compound	space group	case	theory	remark	Zr local moment for q = +1 (PAW sphere) [Bohr magnetons]
WO3	P21/c, monoclinic	Zr substitutional on W	r2SCAN meta-GGA	this charge state isn't settled	-0.02